Calculations on Sn₂CoCe₆ [P6̄2m] with optB88-vdW (remark: doubtful: it includes the strain energy of another functional's geometry) yield a formation energy per atom of -0.32 eV atom⁻¹.
Calculations on AgScSrTe₃ [P2₁/m] with HSE06 yield a formation energy per atom of -1.32 eV atom⁻¹.
With r2SCAN, we obtain for TiHf₂SiGe [Cm] a formation energy per atom of -0.67 eV atom⁻¹.
Calculations on ZnIn2GeN4 [I-42m] with PBEsol yield a formation energy per atom of -0.11 eV atom⁻¹.
With MACE-MPA-0 (machine-learned potential), we obtain for Cd₅S₂SeTe₂ [Cm] a formation energy per atom of -0.56 eV atom⁻¹.
Calculations on AgRbF₂ [R3̄m] with PBEsol yield a formation energy per atom of -1.75 eV atom⁻¹.
Calculations on PtI3 [C2/c] with PET-OMat-S+D3(BJ) (machine-learned potential) yield a formation energy per atom of -0.45 eV atom⁻¹. In the lab, Pt2I6 (phase not stated) shows a formation enthalpy of -168 kJ/mol.
Calculations on AlGaP₂ [R3̄m] with HSE06 (remark: doubtful: it includes the strain energy of another functional's geometry) yield a formation energy per atom of -0.40 eV atom⁻¹.
Calculations on LaZrSbO6 [P312] with r2SCAN yield a formation energy per atom of -2.92 eV atom⁻¹.
With r2SCAN+D3(BJ)-ATM, we obtain for InMg₂N [R3̄m] a formation energy per atom of -0.59 eV atom⁻¹.
Calculations on La6C2N [C2/m] with PBEsol yield a formation energy per atom of -0.41 eV atom⁻¹.
Calculations on a nanosheet of Zr₂HfSTe₅ [Cm] (1 ML) with LDA (remark: doubtful: it includes the strain energy of another functional's geometry) yield a formation energy per atom of -0.91 eV atom⁻¹.